Computed values

Calculations on monoclinic AlIn₃N₂SbP (Cm, no. 8) with optB88-vdW yield a DOS near E_F (about ±0.2 eV) of 0.110 states/eV per atom. With vdW-DF2, we obtain for tetragonal Pt₂TiMgSr (I4̄m2, no. 119) a DOS near E_F (about ±0.2 eV) of 0.930 states/eV per atom, a polycrystalline shear modulus in the Voigt-Reuss-Hill approximation of 24.49 GPa, an isotropic Young's modulus in the Voigt–Reuss–Hill (VRH) scheme of 65.71 GPa, an elastic stiffness constant C11 of 98.72 GPa, an elastic stiffness constant C12 of 54.34 GPa and an elastic stiffness constant C13 of 55.30 GPa. Calculations on cubic Rh₂Mg (Fd3̄m, no. 227) with r²SCAN yield a DOS near E_F (about ±0.2 eV) of 0.954 states/eV per atom. Calculations on orthorhombic Ru₃Ir (Pmmm, no. 47) with HSE06 yield a DOS near E_F (about ±0.2 eV) of 0.704 states/eV per atom and an average electron speed at the Fermi level of 7.283 10⁵ m/s. Calculations on tetragonal ordered Mo₀.₅W₁.₅Ta (P4/mmm, no. 123) with r²SCAN yield a DOS near E_F (about ±0.2 eV) of 0.417 states/eV per atom, an unscreened plasma energy averaged over polarisation directions of 6.972 eV, an unscreened plasma energy in the basal plane of 7.203 eV, an unscreened plasma frequency along c of 6.485 eV, an orientation-averaged ρλ product of 9.143 10⁻¹⁶ Ω m² and a basal-plane ρλ of 8.575 10⁻¹⁶ Ω m². Calculations on cubic Ru₂Si (Fm3̄m, no. 225) with rev-vdW-DF2 yield a DOS near E_F (about ±0.2 eV) of 1.132 states/eV per atom and an average electron speed at the Fermi level of 4.897 10⁵ m/s. Calculations on GaGe2SbSe5 (P3m1) with optB88-vdW yield a DOS near E_F (about ±0.2 eV) of 0.346 states/eV per atom. Calculations on MgIr2Ga (P4/mmm) with HSE06 yield a DOS near E_F (about ±0.2 eV) of 0.200 states/eV per atom. With OFR2, we obtain for cubic NbO (Pm3̄m, no. 221) (uniaxial ε_[111] = +1%, ε_⊥ = 0) a DOS near E_F (about ±0.2 eV) of 0.365 states/eV per atom, an energy difference ΔE with respect to the unstrained lattice of 1.416 meV per atom and a uniaxial normal stress (compression negative) of 4.017 GPa. Calculations on tetragonal NiTi₂ (I4/mmm, no. 139) (+1.2% biaxial strain parallel to (001)) with r2SCAN+rVV10 yield a DOS near E_F (about ±0.2 eV) of 0.678 states/eV per atom, an average electron speed at the Fermi level of 3.816 10⁵ m/s, an energy difference ΔE with respect to the unstrained lattice of 2.592 meV per atom and an average in-plane stress (tensile positive) of 2.483 GPa. Calculations on tetragonal CoRu₂Mo (P4/mmm, no. 123) with r²SCAN yield a DOS near E_F (about ±0.2 eV) of 0.844 states/eV per atom, an average electron speed at the Fermi level of 4.196 10⁵ m/s, an unscreened plasma energy averaged over polarisation directions of 6.101 eV, an unscreened plasma energy in the basal plane of 6.311 eV, an unscreened plasma frequency along c of 5.658 eV and an orientation-averaged ρλ product of 7.044 10⁻¹⁶ Ω m². With PBEsol, we obtain for Nb2CN (P63/mmc) a DOS near E_F (about ±0.2 eV) of 0.368 states/eV per atom. With optB88-vdW, we obtain for tetragonal SnPd₅Se₂ (I4/mmm, no. 139) (-3% biaxial strain parallel to (001)) a DOS near E_F (about ±0.2 eV) of 0.344 states/eV per atom. With MS-B86bl, we obtain for rhombohedral VBaO₂ (R3̄m, no. 166) (remark: not the ground state) a DOS near E_F (about ±0.2 eV) of 0.930 states/eV per atom, an average electron speed at the Fermi level of 0.729 10⁵ m/s, a spin polarisation of the electronic states near the Fermi level of 87.91 % and a largest atomic spin magnetic moment of 2.422 μ_B. With PBEsol, we obtain for tetragonal AgCu₂Mo (P4/mmm, no. 123) a DOS near E_F (about ±0.2 eV) of 0.517 states/eV per atom, an average electron speed at the Fermi level of 5.200 10⁵ m/s, a polycrystalline shear modulus in the Voigt-Reuss-Hill approximation of 59.47 GPa, an isotropic Young's modulus in the Voigt–Reuss–Hill (VRH) scheme of 160.5 GPa, an elastic stiffness constant C11 of 289.2 GPa and an elastic stiffness constant C12 of 120.4 GPa. Calculations on tetragonal InPtRhTi (I4̄m2, no. 119) (fixed ScRhPtIn cell) with LDA yield a DOS near E_F (about ±0.2 eV) of 0.848 states/eV per atom and an average electron speed at the Fermi level of 2.006 10⁵ m/s. With HSEsol, we obtain for cubic In₂Cu₆N (Fm3̄m, no. 225) (remark: doubtful) a DOS near E_F (about ±0.2 eV) of 0.278 states/eV per atom. Calculations on cubic NiRhP (F4̄3m, no. 216) with HSE06 yield a DOS near E_F (about ±0.2 eV) of 0.343 states/eV per atom and an average electron speed at the Fermi level of 6.291 10⁵ m/s. Calculations on cubic GaCa₃O (Pm3̄m, no. 221) (-1.6% biaxial strain parallel to (001)) with r2SCAN+rVV10 yield a DOS near E_F (about ±0.2 eV) of 0.630 states/eV per atom. Calculations on tetragonal Zn₃LiZr₄ (P4/mmm, no. 123) with PBEsol yield a DOS near E_F (about ±0.2 eV) of 0.648 states/eV per atom, a polycrystalline shear modulus in the Voigt-Reuss-Hill approximation of 33.40 GPa, an isotropic Young's modulus in the Voigt–Reuss–Hill (VRH) scheme of 89.60 GPa, an elastic stiffness constant C11 of 118.8 GPa, an elastic stiffness constant C12 of 88.90 GPa and an elastic stiffness constant C13 of 82.14 GPa. With MS-B86bl, we obtain for tetragonal InSc₂YN (P4/mmm, no. 123) a DOS near E_F (about ±0.2 eV) of 0.483 states/eV per atom. Calculations on orthorhombic Nb₂Zr₂CO₃ (Cmmm, no. 65) with r²SCAN yield a DOS near E_F (about ±0.2 eV) of 0.363 states/eV per atom. With rSCAN, we obtain for cubic WPbF₆ (Fm3̄m, no. 225) (remark: doubtful: the average over energy may be far from the value at the Fermi level itself, and can even change the other way) a DOS near E_F (about ±0.2 eV) of 1.990 states/eV per atom. With optB86b-vdW, we obtain for cubic Zn₂CuSc (Fm3̄m, no. 225) a DOS near E_F (about ±0.2 eV) of 0.388 states/eV per atom and an average electron speed at the Fermi level of 5.487 10⁵ m/s. With PBEsol, we obtain for orthorhombic Ru₂Mo (Cmcm, no. 63) a DOS near E_F (about ±0.2 eV) of 0.989 states/eV per atom. With HSE06, we obtain for rhombohedral PtV₃Hf₂ (R3̄m, no. 166) (+0.75% uniaxial strain parallel to [0001]) a DOS near E_F (about ±0.2 eV) of 0.602 states/eV per atom, an energy difference ΔE with respect to the unstrained lattice of 0.680 meV per atom and a uniaxial normal stress (compression negative) of 1.897 GPa. Calculations on cubic Co₄MoHf (F4̄3m, no. 216) with r2SCAN+rVV10 yield a DOS near E_F (about ±0.2 eV) of 1.561 states/eV per atom. With WC, we obtain for cubic ZnCu₂Zr (Fm3̄m, no. 225) a DOS near E_F (about ±0.2 eV) of 0.345 states/eV per atom and an average electron speed at the Fermi level of 5.535 10⁵ m/s. Calculations on tetragonal MgCaSi (P4/nmm, no. 129) with LDA yield a DOS near E_F (about ±0.2 eV) of 0.138 states/eV per atom. Calculations on tetragonal BiTi₂Zr₂Sb (I4mm, no. 107) with vdW-DF3-opt1 yield a DOS near E_F (about ±0.2 eV) of 0.656 states/eV per atom. Calculations on hexagonal AlMo₄C₂As (P6̄m2, no. 187) with BEEF-vdW yield a DOS near E_F (about ±0.2 eV) of 0.676 states/eV per atom. With BEEF-vdW, we obtain for Ti3Ir2Ga3 (P-62m) (on the lattice of Ti3Co2Ga3) a DOS near E_F (about ±0.2 eV) of 0.415 states/eV per atom.